Compound & Symmetry & System & Method & Surface energy per unit area [J/m²] \\
\hline
MgYAl & P63/mmc & (10-10) surface, 17.4 Å film & PET-OMAD-S (machine-learned potential) & 1.33 \\